compound & symmetry & case & functional & EA [eV] \\
\hline
Zn4S3Se (010) & Cm & film 9.6 angstroms in thickness & PBE0@PBE & 2.8 \\